Calculated properties

Task: estimate the PBEsol on HSE06 geometries result for the Ta_i defect in β-trisilicon tetranitride in No. 176 (charge +2, spin 3/2, about S6 symmetry, nucleus: N with 3 Si at 1.77 to 1.79 Å and 1 Ta at 2.37 Å, 2.37 Å from the atom with the most spin, mean of 6 alike).
Answer: ¹⁴N Fermi contact hyperfine constant -0.31 MHz, b(¹⁴N) in A∥ = a + 2b -0.20 MHz, ¹⁴N NQCC -1.05 MHz and atomic spin population (Voronoi partitioning) 0.045 electrons

Task: estimate the HSE06 result for the Cl_N defect in wurtzite aluminium nitride in No. 186 (charge +1, spin 1/2, about Cs symmetry, nucleus: N with 4 Al at 1.85 to 1.90 Å, 3.21 Å from the atom with the most spin).
Answer: ¹⁴N Fermi contact hyperfine constant 30.8 MHz, b(¹⁴N) in A∥ = a + 2b 2.33 MHz, ¹⁴N NQCC -0.25 MHz, EFG asymmetry (V_xx − V_yy)/V_zz 0.59, atomic spin population (Voronoi partitioning) 0.062 electrons and net s-electron spin within the atom's projector augmented-wave sphere 0.010 electrons

Q: What does DD-PBE0 on HSE06 geometries give for the (F_N–Vac_Ga) defect complex in hexagonal gallium mononitride (charge 0, spin 1/2, about C1 symmetry, nucleus: N with 4 Ga at 1.95 to 1.96 Å, 2.98 Å from the atom with the most spin)?
A: The ¹⁴N Fermi contact hyperfine constant is 4.32 MHz, the b(¹⁴N) in A∥ = a + 2b is 2.25 MHz, the ¹⁴N NQCC is 0.11 MHz and the atomic spin population (Voronoi partitioning) is 0.039 electrons.

Q: What does r2SCAN on HSE06 geometries give for the Cu_Si defect in sinoite (disilicon dinitride oxide) (charge -1, spin 1, about C1 symmetry, nucleus: N with 2 Si at 1.69 Å and 1 Cu at 1.89 Å, 1.89 Å from the atom with the most spin) (remark: in a test radical the isotropic part was over 25% off the all-electron value)?
A: The ¹⁴N Fermi contact hyperfine constant is 23.8 MHz and the b(¹⁴N) in A∥ = a + 2b is 5.98 MHz.